DFT results

[r²SCAN+rVV10] KLi2SbI6 (space group R-3): highest NQR transition frequency for I = 170 MHz
[r2SCAN] cubic double perovskite strontium magnesium molybdenum oxide: highest NQR transition frequency for O = 0.031 MHz